DFT results

RhSi deposition by thermal ALD on (011)-oriented, silicon-terminated RhSi (isostructural with MnP, b < a < c) exposed to RhCl3 and then SiH2I2 in each cycle, doses: 10 Pa for 2 s then 100 Pa for 10 s, with 5 s purges by a mean-field microkinetic model on optB88-vdW//rev-vdW-DF2 (worse than guessing on published processes) (remark: this model missed its lab check; growth from the precursor alone may be false; saturation is unsure, as dense layers rebuild the surface; unlimited, CVD-like growth from an endless supply of gas, off the film's composition) → net Rh growth per cycle (200 °C) 5.5 atoms/nm², net Si growth per cycle (200 °C) 0.00 atoms/nm², net Rh growth per cycle (300 °C) 690 atoms/nm², net Si growth per cycle (300 °C) 2.0 atoms/nm², net Rh growth per cycle (400 °C) 18000 atoms/nm², net Si growth per cycle (400 °C) 33 atoms/nm²
two-step thermal ALD of Rh on Rh(211), with a [RhCl(PF3)2]2 dose followed by a HCOOH dose, doses: 10 Pa for 2 s then 100 Pa for 10 s, with 5 s purges by a mean-field microkinetic model on RPBE//rev-vdW-DF2 (worse than guessing on published processes) (remark: this model missed its lab check; every site acts as a step edge in the model; unlimited, CVD-like growth from an endless supply of gas) → net Rh growth per cycle (400 °C) 75 atoms/nm²